r2SCAN gives a neutral Ni-on-Sc antisite in ScPd2Ni (P4/mmm) (32-atom cell, from the pure elements) (remark: doubtful: it includes the strain energy of another functional's geometry) a defect formation energy of 3.1 eV.
vdW-DF-cx gives neutral Na on the Tl site in cubic Cl6 Fr2 Na1 Tl1 (Fm-3m) (40-site supercell, all Δμ = 0 relative to the elemental phases) (remark: doubtful: it includes the strain energy of another functional's geometry) a defect formation energy of 1.5 eV.
rev-vdW-DF2 predicts that neutral In on the Sb site (site 3 of 4) in orthorhombic As1 Ga3 In2 Sb4 (Imm2) (30-site supercell, all Δμ = 0 relative to the elemental phases) (remark: doubtful: it includes the strain energy of another functional's geometry) has a defect formation energy of 1.3 eV.
HSE06 gives neutral Pd on the Ti site (site 2 of 3) in tetragonal Pd3 Ti5 (P4/mmm) (supercell size: 32 atoms, chemical potential limit: Ti-rich) (remark: doubtful: it includes the strain energy of another functional's geometry) a defect formation energy of 1.8 eV.
r2SCAN gives a neutral Sn vacancy defect in trigonal Pd1 Sn2 Zr6 (P31m) (27-site supercell, all Δμ = 0 relative to the elemental phases) a defect formation energy of 3.9 eV.
r2SCAN predicts that a neutral Ge vacancy defect (next to 6 Ni and 3 Ti) in trigonal Ge1 Ni1 Ti1 (P31m) (27-site supercell, all Δμ = 0 relative to the elemental phases) has a defect formation energy of 2.3 eV.
PET-MAD-S 1.6 (machine-learned potential) predicts that a neutral N interstitial defect in tetragonal Ga5 Pd1 (I4/mcm) (supercell size: 24 atoms, chemical potential limit: Pd-rich) has a defect formation energy of 0.5 eV.
HSE06 predicts that a neutral Ga self-interstitial in tetragonal Al1 Ga1 In2 Te4 (I-42m) (32-site supercell, all Δμ = 0 relative to the elemental phases) (remark: doubtful: it includes the strain energy of another functional's geometry) has a defect formation energy of 1.0 eV.
HSE06 predicts that a neutral Ge vacancy in MgY2GeO6 (R-3) (40-atom cell, from the pure elements) (remark: doubtful: it includes the strain energy of another functional's geometry) has a defect formation energy of 11.8 eV.
PET-OMAD-S (machine-learned potential) gives a neutral Au vacancy defect in tetragonal Au2 La1 Zn2 (I4/mmm) (25-site supercell, all Δμ = 0 relative to the elemental phases) a defect formation energy of 1.4 eV.
PBEsol predicts that a neutral Sc vacancy defect in rhombohedral Bi1 O12 Sc6 (R-3) (38-site supercell, all Δμ = 0 relative to the elemental phases) (remark: doubtful: this method may have relaxed the cell to another structure than the given one) has a defect formation energy of 14.3 eV.
HSE06 predicts that a neutral Sr vacancy defect in hexagonal In5 Sr1 (P6/mmm) (supercell size: 36 atoms, chemical potential limit: Sr-rich) (remark: doubtful: it includes the strain energy of another functional's geometry) has a defect formation energy of 2.1 eV.
optB88-vdW predicts that a neutral S vacancy (next to 3 Cd and 1 Mg) in MgCd6ZnS8 (P-42m) (32-atom cell, from the pure elements) (remark: doubtful: it includes the strain energy of another functional's geometry) has a defect formation energy of 3.0 eV.
PBEsol predicts that a neutral K vacancy defect in rhombohedral Ir1 K1 S2 (R-3m) (28-site supercell, all Δμ = 0 relative to the elemental phases) has a defect formation energy of 1.8 eV.
MACE-MPA-0 (machine-learned potential) predicts that a neutral H interstitial defect in tetragonal Al1 Ni1 Ti2 (P4/mmm) (32-site supercell, all Δμ = 0 relative to the elemental phases) has a defect formation energy of -0.4 eV.
revTPSS predicts that a neutral Cs vacancy in Cs2N3Br (P4/mbm) (24-atom cell, from the pure elements) (remark: doubtful: it includes the strain energy of another functional's geometry) has a defect formation energy of 3.9 eV.